Calculated properties

According to derived from perturbation theory for the dielectric response (r2SCAN), VUNaO₆ [Cmcm, #63] has a largest principal refractive index of 2.16 and a maximum principal value of the vanadium Born effective charge tensor of 8.45 e.
According to derived from perturbation theory for the dielectric response (r2SCAN), InZn₂AgTe₄ [I4̄2m, #121] has a largest principal refractive index of 2.96 and a mean Born effective charge Z* of indium of 2.74 e.
According to derived from perturbation theory for the dielectric response (r2SCAN), 3R-WS2 [R3m] has a largest principal refractive index of 3.65 and a mean Born effective charge Z* of tungsten of -0.37 e.
According to derived from perturbation theory for the dielectric response (r2SCAN), WOBr₃ [P1̄, #2] has a largest principal refractive index of 2.81 and a maximum principal value of the tungsten Born effective charge tensor of 11.54 e.